| formula | space group | method | cell volume per atom [Å3/atom] |
|---|---|---|---|
| orthorhombic Sr₂BiVO₆ | No. 36 | r2SCAN meta-GGA | 16.5 |
| cubic HgIr₂Se₄ | No. 227 | r2SCANh | 21.9 |
| tetragonal Hf₅Ru₆Ga₂ | No. 139 | r2SCAN meta-GGA | 16.2 |
| monoclinic ordered Hf₂.₅Ti₀.₅C₂ | No. 12 | r2SCAN meta-GGA | 14.4 |
| Li5Hf3N6 | P31m | r2SCAN meta-GGA | 10.5 |
| Ga2SiO5 | Pnnm | r2SCAN meta-GGA | 11.6 |
| monoclinic BiRh₃O₆ | No. 12 | r2SCAN meta-GGA | 13.2 |
| monoclinic NaSb(PO₄)₂ | No. 12 | r2SCAN meta-GGA | 12.8 |
| rhombohedral Mo₂B₉P₁₃ | No. 160 | r2SCAN meta-GGA | 12.8 |
| rhombohedral ordered In₀.₅Al₀.₅As | No. 160 | r2SCAN meta-GGA | 25.5 |
| C1b MnAuSn | - | r2SCAN meta-GGA | 21.3 |
| triclinic K₆Li₄Ba₅Mg₅H₃₀ | No. 1 | r2SCAN meta-GGA | 13.9 |